First-principles data

HSE06 hybrid DFT run on orthorhombic vanadyl arsenate (Pnma) finished: electronic permittivity = 3.76, refractive index = 1.94, birefringence = 0.139, reflectance below the gap = 0.102, electronic polarisability = 10.4 Å³ per formula unit
r2SCAN and HSE06 run on ScTaNbO6 (P42nm) finished: electronic permittivity = 5.00, ionic permittivity = 50.6, refractive index = 2.24, birefringence = 0.121, reflectance below the gap = 0.146, electronic polarisability = 14.6 Å³ per formula unit
HSE06 hybrid DFT run on monoclinic AuSb(PO4)2 (C2/m) finished: electronic permittivity = 2.75, refractive index = 1.66, birefringence = 0.115, reflectance below the gap = 0.061, electronic polarisability = 15.8 Å³ per formula unit
r2SCAN meta-GGA run on monoclinic magnesium zirconium oxide MgZr4O9 (C2/m) finished: electronic permittivity = 4.47, ionic permittivity = 13.3, refractive index = 2.11, birefringence = 0.133, reflectance below the gap = 0.128, electronic polarisability = 21.1 Å³ per formula unit
HSE06 hybrid DFT run on monoclinic PtP2S6 (C2) finished: electronic permittivity = 7.41, refractive index = 2.72, birefringence = 0.754, reflectance below the gap = 0.214, electronic polarisability = 30.3 Å³ per formula unit
HSE06 hybrid DFT run on monoclinic CoC6O2N6H8 (C2/m) finished: electronic permittivity = 2.63, refractive index = 1.62, birefringence = 0.331, reflectance below the gap = 0.056, electronic polarisability = 20.1 Å³ per formula unit
r2SCAN+U+rVV10 and HSE06 run on triclinic Fe(CO3)(O2) (P1) finished: electronic permittivity = 4.48, ionic permittivity = 5.95, refractive index = 2.12, birefringence = 0.646, reflectance below the gap = 0.128, electronic polarisability = 9.57 Å³ per formula unit
r2SCAN and r2SCAN+rVV10 run on cubic samarium gold antimonide Sm3Au3Sb4 (I-43d) finished: electronic permittivity = 22.8, ionic permittivity = 6.11, refractive index = 4.78, birefringence = 0.000, reflectance below the gap = 0.428, electronic polarisability = 51.6 Å³ per formula unit
r2SCAN+U and HSE06 run on rhombohedral MnZr4(PO4)6 (R-3) finished: electronic permittivity = 2.81, ionic permittivity = 6.25, refractive index = 1.68, birefringence = 0.010, reflectance below the gap = 0.064, electronic polarisability = 44.8 Å³ per formula unit
r2SCAN+U and HSE06 run on monoclinic lanthanum aluminum chromium oxide La2AlCrO6 (C2/m) finished: electronic permittivity = 4.52, ionic permittivity = 19.8, refractive index = 2.13, birefringence = 0.034, reflectance below the gap = 0.130, electronic polarisability = 14.6 Å³ per formula unit
r2SCAN meta-GGA run on orthorhombic lanthanum aluminate (Imma) finished: electronic permittivity = 4.40, ionic permittivity = 22.5, refractive index = 2.10, birefringence = 0.017, reflectance below the gap = 0.126, electronic polarisability = 6.91 Å³ per formula unit; vs observed: LaAlO3 (R-3c): refractive index 2 (single crystal, at 611 nm); LaAlO3 (phase not stated): electronic permittivity 4
HSE06 hybrid DFT run on Ba2SeS (R-3m) finished: electronic permittivity = 4.50, refractive index = 2.12, birefringence = 0.002, reflectance below the gap = 0.129, electronic polarisability = 17.7 Å³ per formula unit